Simulation summary

## clean (0001) surface of ruthenium, band of the symmetric stretch of H bonded to Ru and Si (mixed with the antisymmetric stretch of H bonded to Ru and Si; 2 modes per cell) at the reacting site before the step SiH2Cl* → SiH2* + Cl* (earlier: SiH2Cl2 dissociates at its bond to Cl), cell covering 1.0 square nanometres
r2SCAN+rVV10 results
remark: two H had left the Si atom beforehand, which the equation doesn't show
share of the named motion in the band: 67 %